Q: What does r2SCAN ΔSCF give for an N atom (bonded to 5 Ti at 2.05 to 2.16 Å and 1 La at 2.42 Å; bonded to the added La; 1.1 Å into the electrode from the electrode's outer plane that the polarization points towards) at La on Ti's site (0.3 Å outside the electrode's outer plane that the polarization points towards) in a stack of orthorhombic-phase Hf0.5Zr0.5O2 with TiN(111) top and bottom electrodes and 5.6 O atoms added per nm² (remark: atoms' shifts narrowly missed their lab check; one small model of the interface; the oxide has a head-to-head domain wall)?
A: The N 1s binding energy shift with respect to the same atom without the defect is -0.54 eV.

Q: What does PBEsol ΔSCF on HSE06 geometries give for an N atom (bonded to 3 Ga at 1.84 to 1.86 Å; 2.6 Å from the defect's centre; 0.9 Å into the GaN from the interface at the N face (000-1) of GaN) at interstitial H (charge -1; 1.0 Å into the amorphous Si3N4 from the interface at the N face (000-1) of GaN) in a stack of Si3N4 on the polar planes of GaN (remark: atoms' shifts narrowly missed their lab check; one small model of the interface)?
A: The N 1s binding energy shift with respect to the same atom without the defect is -0.34 eV, the initial-state contribution to the N 1s core-level shift relative to the same atom without the defect is -0.35 eV and the N 1s ΔBE, final-state part (with defect minus without, same atom) is 0.01 eV.

Task: estimate the r2SCAN ΔSCF on r2SCAN+rVV10 geometries result for an N atom (in C6H18N3Ti; bonded to 2 C and Ti; one of 2 alike) of the adsorbed product of the step Ti(NMe2)4 → Ti(NMe2)3* + NMe2* on clean Cu(100) surface (adsorbed at a surface density of 0.99 × 10¹⁴ per cm²) (remark: not checked against measurements; the product may have lower forms).
Answer: N 1s BE shift vs. N bonded to 2 C and Ti in Ti(NMe2)4(g) (adsorbate-free surface WF added) -0.12 eV, initial-state part of the N 1s shift (relative to N bonded to 2 C and Ti in gaseous Ti(NMe2)4, after adding the adsorbate-free surface's work function) 1.87 eV and final-state (screening) part of the N 1s shift (relative to N bonded to 2 C and Ti in gaseous Ti(NMe2)4, after adding the adsorbate-free surface's work function) -1.99 eV

Task: estimate the r2SCAN ΔSCF on r2SCAN+rVV10 geometries result for an N atom (in C6H18N3Ti; bonded to 2 C and Ti; one of 3 alike) of reacted Ti(NMe2)4 (split into C6H18FN3Ti (with F from the slab, with no bond to the surface) and C2H6N (on Si)) on dimerized Si(100) (2×1) with a monolayer of F, one on each dimer atom (adsorbed at a surface density of 0.85 × 10¹⁴ per cm²) (remark: not checked against measurements; other products may be lower).
Answer: shift in nitrogen 1s binding energy from that of nitrogen bonded to 2 C and Ti in gaseous tetrakis(dimethylamino)titanium 0.88 eV, initial-state part of the N 1s shift (relative to N bonded to 2 C and Ti in gaseous Ti(NMe2)4) 1.81 eV and final-state (screening) part of the N 1s shift (relative to N bonded to 2 C and Ti in gaseous Ti(NMe2)4) -0.93 eV

Task: estimate the PBEsol ΔSCF on r2SCAN geometries result for the Ti–Zn complex (TiAl–ZnAl) in wurtzite AlN (charge 0, atom: N with 1 Ti at 1.87 Å, 2 Al at 1.88 Å and 1 Zn at 2.07 Å, 1.9 Å from the defect) (remark: such values missed their lab check).
Answer: N 1s core-level binding energy shift from the defect-free crystal 0.00 eV

Task: estimate the PBEsol ΔSCF on r2SCAN+rVV10 geometries result for an N atom (bonded to 2 C and Zr; one of 2 alike) of intact adsorbed Zr(NEtMe)4 on clean Ir(111) surface (adsorbed at a surface density of 0.63 × 10¹⁴ per cm²) (remark: not checked against measurements).
Answer: core-level N 1s binding-energy shift (relative to N bonded to 2 C and Zr in gaseous Zr(NEtMe)4, after adding the adsorbate-free surface's work function) 0.33 eV

Q: What does PBEsol ΔSCF on r2SCAN geometries give for C on B's site next to a vacancy of N in h-BN in P63/mmc (at the measured lattice, charge 0, atom: N with 1 C at 1.38 Å and 2 B at 1.46 to 1.47 Å, 1.4 Å from the defect) (remark: such values missed their lab check)?
A: The N 1s core-level binding energy shift from the defect-free crystal is 0.72 eV.

Q: What does PBEsol ΔSCF on HSE06 geometries give for an N atom (bonded to 3 Ga at 1.83 to 1.85 Å; 2.2 Å from the defect's centre; 1.3 Å into the GaN from the interface at the Ga face (0001) of GaN) at a Ga vacancy (charge -3; 3.4 Å into the GaN from the interface at the Ga face (0001) of GaN) in a stack of Al2O3 layer on the (0001) surface of GaN (remark: atoms' shifts narrowly missed their lab check; one small model of the interface; the glass has partly ordered; includes a wider rearrangement of the stack)?
A: The N 1s binding energy shift with respect to the same atom without the defect is -2.14 eV, the initial-state contribution to the N 1s core-level shift relative to the same atom without the defect is -2.26 eV and the N 1s ΔBE, final-state part (with defect minus without, same atom) is 0.12 eV.

Task: estimate the r2SCAN ΔSCF on r2SCAN+rVV10 geometries result for an N atom (bonded to 2 C and Al; accepting an H bond from O; one of 3 alike) of intact adsorbed Al(NEt2)3 on OH-terminated α-cristobalite SiO2(101) bearing 4.9 single Si–OH groups per square nanometer (adsorbed at a surface density of 0.61 × 10¹⁴ per cm²) (remark: not checked against measurements; at best metastable, as a reacted form is lower).
Answer: core-level N 1s binding-energy shift (relative to N bonded to 2 C and Al in gaseous Al(NEt2)3) 0.04 eV, initial-state part of the N 1s shift (relative to N bonded to 2 C and Al in gaseous Al(NEt2)3) 0.65 eV and final-state (screening) part of the N 1s shift (relative to N bonded to 2 C and Al in gaseous Al(NEt2)3) -0.61 eV

Task: estimate the r2SCAN ΔSCF on r2SCAN+rVV10 geometries result for an N atom (in C2H6N; bonded to 2 C, and to 2 Mo of the surface; one of 2 alike) of the adsorbed product of the step Ti(NMe2)3* → Ti(NMe2)2* + NMe2* (earlier: Ti(NMe2)4 dissociates at its bond to NMe2) on clean Mo(110) surface (adsorbed at a surface density of 0.89 × 10¹⁴ per cm²) (remark: not checked against measurements; the product may have lower forms).
Answer: N 1s BE shift vs. N bonded to 2 C and Ti in Ti(NMe2)4(g) (adsorbate-free surface WF added) 0.23 eV, initial-state part of the N 1s shift (relative to N bonded to 2 C and Ti in gaseous Ti(NMe2)4, after adding the adsorbate-free surface's work function) 2.43 eV and final-state (screening) part of the N 1s shift (relative to N bonded to 2 C and Ti in gaseous Ti(NMe2)4, after adding the adsorbate-free surface's work function) -2.20 eV

Task: estimate the PBEsol ΔSCF on r2SCAN+rVV10 geometries result for an N atom (in H3N2; bonded to 2 H and N, and to Ti of the surface) of the adsorbed product of the step N2H4 → NHNH2* + H* (N2H4 dissociates at a bond to H) on clean Ti(0001) surface (adsorbed at a surface density of 0.84 × 10¹⁴ per cm²) (remark: not checked against measurements; the product may have lower forms).
Answer: work-function-corrected N 1s BE shift (adsorbate-free surface Φ added) relative to N bonded to 2 H and N in gas-phase N2H4 -1.01 eV

Task: estimate the PBEsol ΔSCF on HSE06 geometries result for an N atom (bonded to 4 Si at 1.75 to 1.99 Å; 2.8 Å from the defect's centre; 4.2 Å into the amorphous Si3N4 from the interface at the N face (000-1) of Al0.25Ga0.75N) at interstitial H (charge +1; 4.7 Å into the amorphous Si3N4 from the interface at the N face (000-1) of Al0.25Ga0.75N) in a stack of Si3N4 on the polar planes of Al0.25Ga0.75N (remark: atoms' shifts narrowly missed their lab check; one small model of the interface; includes this model's interface dipole).
Answer: N 1s binding energy shift referenced to the average in the interior of defect-free Al0.25Ga0.75N 1.80 eV, N 1s initial-state shift with respect to the average binding energy in the interior of the Al0.25Ga0.75N without the defect 1.18 eV and contribution of final-state effects to the nitrogen 1s XPS peak shift from the mean position inside the Al0.25Ga0.75N without the defect 0.62 eV

Task: estimate the HSE06 ΔSCF on r2SCAN+rVV10 geometries result for an N atom (in C6H18N3Sn; bonded to 2 C and Sn) of the adsorbed product of the step Sn(NMe2)4 → Sn(NMe2)3* + NMe2* on bare m-HfO2(-111) surface (adsorbed at a surface density of 0.76 × 10¹⁴ per cm²) (remark: not checked against measurements; the product may have lower forms).
Answer: N 1s core-level shift relative to N bonded to 2 C and Sn in gas-phase Sn(NMe2)4 0.04 eV

Q: What does HSE06 ΔSCF give for an N atom (bonded to 3 Si at 1.68 to 1.86 Å; 2.9 Å from the defect's centre; 6.3 Å into the amorphous Si3N4 from the other interface) at an N vacancy (charge -3; 6.2 Å into the amorphous Si3N4 from the interface) in a stack of SiO2 on Si3N4 (remark: atoms' shifts narrowly missed their lab check; one small model of the interface; not converged with the cell's size)?
A: The ΔBE(N 1s) vs. the interior mean of defect-free amorphous Si3N4 is -2.34 eV.

Q: What does RPBE ΔSCF on r2SCAN+rVV10 geometries give for an N atom (in H3N2; bonded to H and N, and to 2 W of the surface) of the adsorbed product of the step N2H4 → NHNH2* + H* (N2H4 dissociates at a bond to H) on W(110) surface with a 1/2 ML (2×1) oxygen overlayer in threefold sites (adsorbed at a surface density of 0.88 × 10¹⁴ per cm²) (remark: not checked against measurements; the product may have lower forms)?
A: The work-function-corrected N 1s BE shift (adsorbate-free surface Φ added) relative to N bonded to 2 H and N in gas-phase N2H4 is -1.51 eV.

Task: estimate the HSE06 ΔSCF on r2SCAN+rVV10 geometries result for an N atom (bonded to 2 C and Si, and to Al of the surface) of intact adsorbed SiMe3(NMe2) on bare amorphous Al2O3 (coverage 0.90 per nm²) (remark: not checked against measurements; one small patch, and a learned potential made the glass; at best metastable, as a reacted form is lower).
Answer: XPS chemical shift of N 1s with respect to N bonded to 2 C and one Si in gaseous (dimethylamino)trimethylsilane 1.85 eV

Q: What does HSE06 ΔSCF on r2SCAN geometries give for the N–Ta complex (NO–TaHf) in ordered Hf0.5Zr0.5O2 in Pc (polar orthorhombic phase, Hf and Zr in alternate (001) planes, charge -2, on the O site with 2 Hf at 2.13 to 2.25 Å and 2 Zr at 2.13 to 2.26 Å, atom: N with 1 Ta at 1.98 Å, 2 Zr at 2.15 to 2.21 Å and 1 Hf at 2.21 Å, part of the defect) (remark: such values missed their lab check)?
A: The ΔE_B(N 1s) relative to N_O (q = -1) is 0.26 eV.

Task: estimate the r2SCAN ΔSCF on r2SCAN+rVV10 geometries result for an N atom (in C6H8N, which has no bond to the surface; bonded to 3 H and C; donating 3 H bonds to O) of reacted aniline (turned into C6H8N (with H from the slab, with no bond to the surface)) on GaN(0001), with OH on three in four of the top Ga atoms and H2O on the rest (coverage 0.95 per nm²) (remark: not checked against measurements; the slab has an unscreened polarization field; the surface is metastable, as it has a lower form; other products may be lower).
Answer: N 1s binding energy minus that of N bonded to 2 H and C in gas-phase aniline 0.22 eV, initial-state part of the N 1s shift (relative to N bonded to 2 H and C in gaseous aniline) 1.54 eV and final-state (screening) part of the N 1s shift (relative to N bonded to 2 H and C in gaseous aniline) -1.32 eV

Task: estimate the r2SCAN ΔSCF on r2SCAN+rVV10 geometries result for an N atom (in C2H6N; bonded to 2 C, and to 2 Ti of the surface) of the adsorbed product of the step Hf(NMe2)3* → Hf(NMe2)2* + NMe2* (earlier: Hf(NMe2)4 dissociates at its bond to NMe2) on pristine TiN (100) facet (adsorbed at a surface density of 0.86 × 10¹⁴ per cm²) (remark: not checked against measurements; the program warned about the relaxation's electronic state; the product may have lower forms).
Answer: work-function-corrected N 1s BE shift (adsorbate-free surface Φ added) relative to N bonded to 2 C and Hf in gas-phase TDMAHf -2.41 eV, N 1s BE shift (initial-state only, adsorbate-free surface WF added, vs. N bound to 2 C and Hf in Hf(NMe2)4 gas) -0.10 eV and final-state (screening) part of the N 1s shift (relative to N bonded to 2 C and Hf in gaseous Hf(NMe2)4, after adding the adsorbate-free surface's work function) -2.31 eV

Task: estimate the HSE06 ΔSCF on r2SCAN+rVV10 geometries result for an N atom (in C4H12N2Zr; bonded to 2 C and Zr, and to Ga of the surface) of the adsorbed product of the step O-H* + O-Zr(NMe2)3* → (O)2Zr(NMe2)2* + HNMe2 (earlier: Zr(NMe2)4 binds at O-H and loses NMe2 as HNMe2) on amorphous InGaZnO4 with 6.9 OH per nm² (coverage 0.86 per nm²) (remark: not checked against measurements; one small patch, and a learned potential made the glass; the surface is metastable, as it has a lower form; the product may have lower forms).
Answer: N 1s CLS (reference: N coordinated to 2 C and 1 Zr in a free Zr(NMe2)4 molecule) 0.39 eV

Q: What does r2SCAN ΔSCF on HSE06 geometries give for an N atom (bonded to 4 Ga at 1.93 to 1.97 Å; 3.2 Å from the defect's centre; 3.6 Å into the GaN from the interface at the N face (000-1) of GaN) at an N vacancy (charge +1; 3.6 Å into the GaN from the interface at the N face (000-1) of GaN) in a stack of coherently strained Al0.25Ga0.75N on GaN(0001) (remark: atoms' shifts narrowly missed their lab check; one small model of the interface; the alloy is an ordered stand-in)?
A: The N 1s binding energy shift referenced to the average in the interior of defect-free GaN is 0.37 eV.

Q: What does r2SCAN ΔSCF on HSE06 geometries give for an N atom (bonded to 3 Si at 1.74 to 1.80 Å; 3.4 Å from the defect's centre; 2.5 Å into the amorphous Si3N4 from the interface) at an N vacancy (charge -1; 3.2 Å into the amorphous Si3N4 from the interface) in a stack of Si3N4 on (001) silicon (remark: atoms' shifts narrowly missed their lab check; one small model of the interface)?
A: The ΔBE(N 1s) vs. the interior mean of defect-free amorphous Si3N4 is -1.07 eV.

Task: estimate the PBEsol ΔSCF on r2SCAN+rVV10 geometries result for an N atom (bonded to 2 C and Sn, and to Ga of the surface) of intact adsorbed Sn(NMe2)4 on pristine GaAs (110) facet (adsorbed at a surface density of 0.74 × 10¹⁴ per cm²) (remark: not checked against measurements; partly dissociated, with a bond stretched by over 18%).
Answer: N 1s core-level shift relative to N bonded to 2 C and Sn in gas-phase Sn(NMe2)4 0.28 eV

Q: What does RPBE ΔSCF on r2SCAN+rVV10 geometries give for an N atom (in Cl3H2NTa; bonded to 2 H and Ta; accepting an H bond from N) of the adsorbed product of the step N-TaCl4* + NH2 → N-TaCl3(NH2)* + Cl (earlier: TaCl5 binds at N-H and loses Cl as HCl) on θ-TaN(0001), with a full layer of NH in the places of the next N (adsorbed at a surface density of 1.12 × 10¹⁴ per cm²) (remark: not checked against measurements; an idealized termination; the slab is probably too thin, so it may be 0.4 eV off; the product may have lower forms)?
A: The shift in N 1s core ionisation energy (binding energy plus adsorbate-free surface work function) relative to nitrogen attached to 3 H in NH3 gas is -4.84 eV.